DFT results

InAlAsSb [R3m] was studied in SevenNet-0+D3(BJ) (machine-learned potential), where its V/N equals 28.6 Å³/atom.